Calculated properties

When As₂BaIr (space group Cmcm, #63) is calculated with DFT-PBEsol, the elastic Debye temperature is 231.8 K. When a 2D sheet of SbSe (space group C2/m, #12) (2-layer) is calculated with r²SCAN+rVV10 (remark: doubtful), the work function is 4.78 eV. When Sn incorporated on the Ga sublattice (site 2 of 2) in AlGa₃P₂Sb₂ (space group Cmm2, #35) (1 out of 12) is calculated with DFT (LDA) (remark: doubtful: it includes the strain energy of another functional's geometry), the substitution energy is 1.12 eV. When FeGa₃N₄ (space group P4̄3m, #215) is calculated with DFT-PBEsol (remark: not the ground state), the shear modulus (Hill average) is 85.75 GPa, the Young's modulus (Hill average) is 222.6 GPa, the highest zone-centre vibration of the computed cell is 646.9 cm⁻¹, the largest spin moment on one atom is 3.731 μB, the energy of mixing from GaN and FeN in the F-43m structure is 212.2 meV/atom and the Poisson's ratio (Hill average) is 0.298. When a neutral Mg-on-Pt antisite defect in Al₂Mg₃Pt₃ (space group P6₃/mcm, #193) (pure-element reservoirs, 32-atom supercell) is calculated with BEEF-vdW, the formation energy is 1.89 eV. We ran DFT-r2SCAN on a (100) slab of Br₂Cl₄Cs₂Te (space group I4/mmm, #139) (11.3 Å thin film) and found that its surface energy is 0.10 J/m2. We ran DFT (LDA) on Br₆Cs₂IrLi (space group P3̄m1, #164) and found that its bulk modulus is 21 GPa. When Mg substituting for Co in Fe2CoGe (space group F-43m) (1 in 8) is calculated with DFT-PBEsol, the density of states within about 0.4 eV of the Fermi level is 0.638 states/eV per atom, the spin polarisation near the Fermi level is -3.57 %, the net spin moment of the cell is 38.95 μB and the largest spin moment on one atom is 2.665 μB. We ran DFT-PBEsol on a (100) slab of RhSi₂Ti₂ (space group P4/mbm, #127) (9.1 Å thin film) and found that its density of states within about 0.2 eV of the Fermi level is 0.596 states/eV per atom. We ran HSE06+D3(BJ) on a neutral S-on-Se antisite defect (site 2 of 5) in Mo₂S₅Se₅W₃ (space group Cm, #8) (30-atom simulation cell) and found that its computed widest gap near the Fermi level is 1.508 eV and its computed gap between filled and empty levels is 1.508 eV. When a (0001) slab of PtSn₆Sr₂ (space group P3̄m1, #164) (18.0 Å thin film) is calculated with r²SCAN+SOC (remark: doubtful: the cells may differ in a second way, such as a distortion that only some of them made, so their differences needn't come from the stated change), the density of states within about 0.2 eV of the Fermi level is 0.553 states/eV per atom. When a (010) slab of CuNb₂Si₂ (space group Immm, #71) (12.9 Å thin film) is calculated with PET-OMAD-S (machine-learned potential), the surface energy is 2.24 J/m2. When a neutral N interstitial in BiMg₁₅ (space group P6̄m2, #187) (32-atom simulation cell) is calculated with DFT-PBEsol, the density of states within about 0.4 eV of the Fermi level is 0.426 states/eV per atom. We ran DFT-r2SCAN on a (110) slab of Ru₄VZr₅ (space group P4/mmm, #123) (4.6 Å thin film) (remark: not the ground state; doubtful) and found that its work function is 3.87 eV. When the (10-10) surface of NbAu2 (space group P6/mmm) (8.0 Å film) is calculated with DFT-PBEsol, the computed band gap is 0.00 eV. When a (100) slab of AgCl₆InRb (space group C2, #5) (13.8 Å thin film) is calculated with DFT (LDA) (remark: doubtful: it includes the strain energy of another functional's geometry), the surface energy is 0.24 J/m2. When AgAu₂CaZn₂ (space group P3̄m1, #164) is calculated with DFT-PBEsol (remark: without LO-TO splitting), the highest zone-center phonon is 199 cm-1. When H₄In₄K₃RbSb₄ (space group R3m, #160) is calculated with DFT-PBEsol, the volume is 28.4 Å³/atom. We ran DFT-HSE06 on Te incorporated on the S sublattice in Ag₂HgS₂Se₂Si (space group Fmm2, #42) (1 out of 8) (remark: doubtful: it includes the strain energy of another functional's geometry) and found that its substitution energy is 0.58 eV. We ran DFT-PBEsol on a (101̄0) slab of AgGaSc (space group P6̄2m, #189) (6.4 Å thin film) and found that its surface energy is 1.57 J/m2. When Mn incorporated on the Fe sublattice in Al₃BaFe (space group Pm3̄m, #221) (1 out of 7) is calculated with DFT-r2SCAN, the density of states within about 0.4 eV of the Fermi level is 0.353 states/eV per atom. We ran DFT-r2SCAN on FeGe₂MnY (space group F222, #22) (remark: doubtful: it includes the strain energy of another functional's geometry) and found that its energy of mixing from YMn2Ge2 and YFe2Ge2 in the I4/mmm structure is -32.12 meV/atom. We ran DFT (LDA) on Br incorporated on the F sublattice (2-fold site) in F₅Rb₂Ti (space group P4/mmm, #123) (1 out of 20) and found that its density of states within about 0.4 eV of the Fermi level is 0.406 states/eV per atom, its spin polarisation near the Fermi level is 97.43 %, its net spin moment of the cell is 4 μB and its largest spin moment on one atom is 0.933 μB. We ran MACE-MPA-0 (machine-learned potential) on the (110) surface of TiW2Mn (space group F-43m) (10.8 Å film) and found that its surface energy is 2.66 J/m2. When a (010) slab of GaLa₂Pt (space group P2₁/m, #11) (8.6 Å thin film) is calculated with SG4, the work function is 2.97 eV. When a neutral C vacancy (site 1 of 3) in Hf4NbC5 (space group C2/m) (30-atom cell, from the pure elements) is calculated with r²SCAN+SOC (remark: doubtful: it includes the strain energy of another functional's geometry), the formation energy is 1.56 eV. When a (100) slab of ordered Cd₀.₈Hg₀.₂O (space group C2/m, #12) (14.4 Å thin film) is calculated with DFT-PBEsol, the density of states within about 0.2 eV of the Fermi level is 0.113 states/eV per atom. When the neutral In vacancy in a sheet of CrInS₃ (pure-element reservoirs, 20-atom supercell) is calculated with DFT-r2SCAN (remark: doubtful), the formation energy is 4.18 eV. When AuMgY₂ (space group P4/mmm, #123) is calculated with HISS+SOC, the density of states within about 0.2 eV of the Fermi level is 0.528 states/eV per atom and the mean Fermi velocity is 5.634 10⁵ m/s. When Br substituting for P in wurtzite BP (space group P63mc) (4.17% Br) is calculated with DFT-r2SCAN (remark: doubtful), the net spin moment of the cell is 0.148 μB and the largest spin moment on one atom is 0.018 μB. We ran PBEsol+DMFT on a (110) slab of Co₂FeNi₂ (space group I4mm, #107) (3.5 Å thin film) and found that its largest lasting moment of a d shell in the paramagnet is 2.685 μB and its largest instantaneous moment of a d shell is 2.853 μB. We ran DFT-PBEsol on CuGe₂LaNi (space group P4/nmm, #129) and found that its elastic constant C33 is 177.0 GPa, its elastic constant C44 is 74.93 GPa, its Poisson's ratio (Hill average) is 0.278, its longitudinal speed of sound in a polycrystal is 5.008 km/s, its transverse speed of sound in a polycrystal is 2.778 km/s and its elastic Debye temperature is 357.8 K.